formula  functional  remark  0 K thermochemical threshold energy [eV]
electron-impact cracking of GeCl$_{3}$(NCO) gas to GeCl$_{3}$⁺ + NCO + 2e⁻  B2GP-PLYP-D3(BJ)//ωB97X-D3(BJ)  not checked against measurements  12.50